First-principles data

r2SCAN gives PtCa2O4 (Pbam) (absolute temperature 300 K) a lattice thermal conductivity within one 100 nm grain (a) of 5.8 W/(m K), a lattice thermal conductivity within one 100 nm grain (b) of 5.2 W/(m K) and a lattice thermal conductivity within one 100 nm grain (c) of 19 W/(m K).

r2SCAN predicts that CoGe (Pnma) (at 600 K) has a lattice thermal conductivity within one 100 nm grain (a) of 7.7 W/(m K), a lattice thermal conductivity within one 100 nm grain (b) of 5.2 W/(m K) and a lattice thermal conductivity within one 100 nm grain (c) of 5.3 W/(m K).

r2SCAN+U gives ZnNi2O4 (I41/a) (at 600 K) a lattice thermal conductivity within one 100 nm grain (a) of 6.2 W/(m K), a lattice thermal conductivity within one 100 nm grain (b) of 6.2 W/(m K) and a lattice thermal conductivity within one 100 nm grain (c) of 6.8 W/(m K).

r2SCAN+rVV10 predicts that TaO2I (Cmcm) (absolute temperature 600 K) has a lattice thermal conductivity within one 100 nm grain (a) of 8.3 W/(m K), a lattice thermal conductivity within one 100 nm grain (b) of 0.43 W/(m K) and a lattice thermal conductivity within one 100 nm grain (c) of 5.4 W/(m K).

r2SCAN+rVV10 gives BiTlPo2 (R-3m) (absolute temperature 300 K) a lattice thermal conductivity within one 100 nm grain (a) of 1.1 W/(m K), a lattice thermal conductivity within one 100 nm grain (b) of 1.1 W/(m K) and a lattice thermal conductivity within one 100 nm grain (c) of 1.0 W/(m K).

r2SCAN predicts that marcasite-type FeP2 (Pnnm) (absolute temperature 300 K) has a lattice thermal conductivity within one 100 nm grain (a) of 39 W/(m K), a lattice thermal conductivity within one 100 nm grain (b) of 42 W/(m K) and a lattice thermal conductivity within one 100 nm grain (c) of 51 W/(m K).

r2SCAN+rVV10 predicts that delta-GeS2 (absolute temperature 300 K) has a lattice thermal conductivity within one 100 nm grain (a) of 1.3 W/(m K), a lattice thermal conductivity within one 100 nm grain (b) of 1.3 W/(m K) and a lattice thermal conductivity within one 100 nm grain (c) of 1.6 W/(m K).

r2SCAN+rVV10 gives RbFe2Se3 (Cmcm) (at 600 K) a lattice thermal conductivity within one 100 nm grain (a) of 0.30 W/(m K), a lattice thermal conductivity within one 100 nm grain (b) of 0.22 W/(m K) and a lattice thermal conductivity within one 100 nm grain (c) of 1.1 W/(m K).

r2SCAN+U predicts that Ni3Mo2O11Te (C2/m) (absolute temperature 300 K) has a lattice thermal conductivity within one 100 nm grain (a) of 3.4 W/(m K), a lattice thermal conductivity within one 100 nm grain (b) of 3.5 W/(m K) and a lattice thermal conductivity within one 100 nm grain (c) of 2.5 W/(m K).

r2SCAN+rVV10 gives NdTeCl (P4/nmm) (absolute temperature 600 K) a lattice thermal conductivity within one 100 nm grain (a) of 2.1 W/(m K), a lattice thermal conductivity within one 100 nm grain (b) of 2.1 W/(m K) and a lattice thermal conductivity within one 100 nm grain (c) of 1.4 W/(m K).

r2SCAN+rVV10 gives Ta2PdSe2S4 (C2/m) (at 600 K) a lattice thermal conductivity within one 100 nm grain (a) of 0.65 W/(m K), a lattice thermal conductivity within one 100 nm grain (b) of 9.6 W/(m K) and a lattice thermal conductivity within one 100 nm grain (c) of 2.9 W/(m K).

r2SCAN+U predicts that Mo2WO6 (P4_2/mnm) (absolute temperature 600 K) has a lattice thermal conductivity within one 100 nm grain (a) of 7.9 W/(m K), a lattice thermal conductivity within one 100 nm grain (b) of 7.9 W/(m K) and a lattice thermal conductivity within one 100 nm grain (c) of 6.7 W/(m K).

r2SCAN+rVV10 gives Al2MgTe2Se2 (P1) (absolute temperature 600 K) a lattice thermal conductivity within one 100 nm grain (a) of 1.7 W/(m K), a lattice thermal conductivity within one 100 nm grain (b) of 1.8 W/(m K) and a lattice thermal conductivity within one 100 nm grain (c) of 2.3 W/(m K).

r2SCAN+U gives Mn3CoO8 (P6_3mc) (absolute temperature 600 K) a lattice thermal conductivity within one 100 nm grain (a) of 8.8 W/(m K), a lattice thermal conductivity within one 100 nm grain (b) of 8.8 W/(m K) and a lattice thermal conductivity within one 100 nm grain (c) of 7.8 W/(m K).

r2SCAN predicts that NdSr2SbO6 (P2_1/c) (absolute temperature 300 K) has a lattice thermal conductivity within one 100 nm grain (a) of 2.0 W/(m K), a lattice thermal conductivity within one 100 nm grain (b) of 2.0 W/(m K) and a lattice thermal conductivity within one 100 nm grain (c) of 1.9 W/(m K).

r2SCAN+rVV10 gives VAgRb2Se4 (Fddd) (absolute temperature 300 K) a lattice thermal conductivity within one 100 nm grain (a) of 0.57 W/(m K), a lattice thermal conductivity within one 100 nm grain (b) of 0.28 W/(m K) and a lattice thermal conductivity within one 100 nm grain (c) of 0.29 W/(m K).

r2SCAN+U predicts that NbCoSr4O8 (Cmmm) (absolute temperature 300 K) has a lattice thermal conductivity within one 100 nm grain (a) of 4.8 W/(m K), a lattice thermal conductivity within one 100 nm grain (b) of 3.6 W/(m K) and a lattice thermal conductivity within one 100 nm grain (c) of 4.6 W/(m K).

r2SCAN+rVV10 predicts that PtSnSe4 (C2/m) (at 300 K) has a lattice thermal conductivity within one 100 nm grain (a) of 1.1 W/(m K), a lattice thermal conductivity within one 100 nm grain (b) of 13 W/(m K) and a lattice thermal conductivity within one 100 nm grain (c) of 11 W/(m K).

r2SCAN+U predicts that V2MnAgO7 (C2) (absolute temperature 300 K) has a lattice thermal conductivity within one 100 nm grain (a) of 1.1 W/(m K), a lattice thermal conductivity within one 100 nm grain (b) of 0.97 W/(m K) and a lattice thermal conductivity within one 100 nm grain (c) of 1.3 W/(m K).

r2SCAN gives Sr2TmTaO6 (P21/c) (at 300 K) a lattice thermal conductivity within one 100 nm grain (a) of 2.6 W/(m K), a lattice thermal conductivity within one 100 nm grain (b) of 2.5 W/(m K) and a lattice thermal conductivity within one 100 nm grain (c) of 2.6 W/(m K).

r2SCAN gives Cu2O3 (R-3c) (absolute temperature 300 K) a lattice thermal conductivity within one 100 nm grain (a) of 14 W/(m K), a lattice thermal conductivity within one 100 nm grain (b) of 14 W/(m K) and a lattice thermal conductivity within one 100 nm grain (c) of 16 W/(m K).

r2SCAN+U predicts that CrBaF5 (P2_12_12_1) (absolute temperature 600 K) has a lattice thermal conductivity within one 100 nm grain (a) of 0.85 W/(m K), a lattice thermal conductivity within one 100 nm grain (b) of 0.81 W/(m K) and a lattice thermal conductivity within one 100 nm grain (c) of 0.93 W/(m K).

r2SCAN+U+rVV10 predicts that PdMnO4 (C2/m) (absolute temperature 600 K) has a lattice thermal conductivity within one 100 nm grain (a) of 11 W/(m K), a lattice thermal conductivity within one 100 nm grain (b) of 54 W/(m K) and a lattice thermal conductivity within one 100 nm grain (c) of 38 W/(m K).

r2SCAN gives double perovskite TaGaCa2O6 (absolute temperature 300 K) a lattice thermal conductivity within one 100 nm grain (a) of 4.2 W/(m K), a lattice thermal conductivity within one 100 nm grain (b) of 4.0 W/(m K) and a lattice thermal conductivity within one 100 nm grain (c) of 4.2 W/(m K).

r2SCAN predicts that VNa3OS3 (Cmc2_1) (absolute temperature 300 K) has a lattice thermal conductivity within one 100 nm grain (a) of 1.0 W/(m K), a lattice thermal conductivity within one 100 nm grain (b) of 0.88 W/(m K) and a lattice thermal conductivity within one 100 nm grain (c) of 1.3 W/(m K).

r2SCAN predicts that PdZnMgF6 (P-31c) (absolute temperature 300 K) has a lattice thermal conductivity within one 100 nm grain (a) of 4.7 W/(m K), a lattice thermal conductivity within one 100 nm grain (b) of 4.7 W/(m K) and a lattice thermal conductivity within one 100 nm grain (c) of 4.0 W/(m K).

r2SCAN predicts that TiNa2O3 (C2/c) (absolute temperature 300 K) has a lattice thermal conductivity within one 100 nm grain (a) of 6.5 W/(m K), a lattice thermal conductivity within one 100 nm grain (b) of 3.8 W/(m K) and a lattice thermal conductivity within one 100 nm grain (c) of 7.7 W/(m K).

r2SCAN+U predicts that TaNiBiO6 (P4_2nm) (absolute temperature 600 K) has a lattice thermal conductivity within one 100 nm grain (a) of 3.4 W/(m K), a lattice thermal conductivity within one 100 nm grain (b) of 3.4 W/(m K) and a lattice thermal conductivity within one 100 nm grain (c) of 2.7 W/(m K).

r2SCAN gives Ga4CO4 (Cmc2_1) (absolute temperature 600 K) a lattice thermal conductivity within one 100 nm grain (a) of 6.4 W/(m K), a lattice thermal conductivity within one 100 nm grain (b) of 3.4 W/(m K) and a lattice thermal conductivity within one 100 nm grain (c) of 4.5 W/(m K).

r2SCAN predicts that CuAu-ordered AlCuS2 (absolute temperature 300 K) has a lattice thermal conductivity within one 100 nm grain (a) of 5.9 W/(m K), a lattice thermal conductivity within one 100 nm grain (b) of 5.9 W/(m K) and a lattice thermal conductivity within one 100 nm grain (c) of 2.8 W/(m K).

r2SCAN gives Mo3La2O12 (C2/c) (absolute temperature 600 K) a lattice thermal conductivity within one 100 nm grain (a) of 1.1 W/(m K), a lattice thermal conductivity within one 100 nm grain (b) of 1.0 W/(m K) and a lattice thermal conductivity within one 100 nm grain (c) of 0.94 W/(m K).

r2SCAN predicts that Ca2Nb2O7 (P-1) (at 600 K) has a lattice thermal conductivity within one 100 nm grain (a) of 1.6 W/(m K), a lattice thermal conductivity within one 100 nm grain (b) of 1.4 W/(m K) and a lattice thermal conductivity within one 100 nm grain (c) of 1.6 W/(m K).